Calculated properties

r2SCAN predicts that a (001) film of Mn6MoTi5 (film thickness ~12 Å, {110}-oriented with respect to the parent cubic axes, Zr in place of the outermost Ti) (remark: doubtful) has a calculated bandgap of 0.00 eV.
HSE06 gives a Nb2TaC2(11-20) slab (R-3m) (d_slab = 4.7 Å) a calculated bandgap of 0.00 eV.
HSE06 gives an In2Te(001) slab (C2/m) (d_slab = 12.4 Å) a calculated bandgap of 0.00 eV.
HSEsol gives a (110) film of V2MoMn (about 8 Å thick, with Co for the outermost Mn) a calculated bandgap of 0.00 eV.
HSE06 gives a Mo8WNb2(100) slab (C2/m) (d_slab = 7.8 Å) a calculated bandgap of 0.00 eV.
HSE06 gives a GaCuOS(001) slab (P21/c) (d_slab = 14.7 Å) a calculated bandgap of 1.85 eV.
HISS predicts that a Zn4AgSr5(101) slab (P4/mmm) (d_slab = 7.5 Å) has a calculated bandgap of 0.00 eV.
HSE06 predicts that a (10-10) film of YAgSn (about 8 Å thick, with Au for the outermost Ag) has a calculated bandgap of 0.00 eV.